First-principles data

Pb3SSeTe in P3m1; PET-OMAD-S (machine-learned potential) (remark: without LO-TO splitting); top optical phonon 176 cm⁻¹
FePtNi in P3m1; SevenNet-l3i5 (machine-learned potential) (remark: without LO-TO splitting); top optical phonon 327 cm⁻¹
Cd5Se4Te in I-4m2; PET-OMAD-S+D3(BJ) (machine-learned potential) (remark: without LO-TO splitting); top optical phonon 197 cm⁻¹
Fe<sub>3</sub>Ni<sub>4</sub> in C2/m; EAM (force field) (remark: without LO-TO splitting); top optical phonon 416 cm⁻¹
ordered CuGa<sub>0.5</sub>Al<sub>0.5</sub>O<sub>2</sub> in P-3m1; PBEsol (remark: without LO-TO splitting); top optical phonon 775 cm⁻¹
WSiC<sub>2</sub> in R3m; PBEsol (remark: without LO-TO splitting); top optical phonon 781 cm⁻¹
RuIrNiCu in Pmm2; PBE (remark: without LO-TO splitting); top optical phonon 239 cm⁻¹
MgZnSe2 in P63mc; PBE (remark: without LO-TO splitting); top optical phonon 315 cm⁻¹
Ta<sub>2</sub>Mo<sub>2</sub>CN in I-4m2; SevenNet-l3i5 (machine-learned potential) (remark: without LO-TO splitting); top optical phonon 642 cm⁻¹
CuAlTe2 in R-3m; SevenNet-l3i5 (machine-learned potential) (remark: without LO-TO splitting); top optical phonon 238 cm⁻¹
ordered Hg<sub>0.5</sub>Zn<sub>0.5</sub>Se<sub>0.5</sub>Te<sub>0.5</sub> in P3m1; PBEsol (remark: without LO-TO splitting); top optical phonon 175 cm⁻¹
AgBiPI in R3m; PBEsol (remark: without LO-TO splitting); top optical phonon 247 cm⁻¹
ordered Mg<sub>0.2</sub>Zn<sub>0.8</sub>S<sub>0.8</sub>Se<sub>0.2</sub> in R3m; PET-MAD-S 1.6 (machine-learned potential) (remark: without LO-TO splitting); top optical phonon 394 cm⁻¹
LuNiZnIn in F-43m; PBEsol (remark: without LO-TO splitting); top optical phonon 174 cm⁻¹
TiWMoNi in F-43m; EAM (force field) (remark: without LO-TO splitting); top optical phonon 272 cm⁻¹
TiIrO4 in Cmmm; MACE-MPA-0 (machine-learned potential) (remark: without LO-TO splitting); top optical phonon 664 cm⁻¹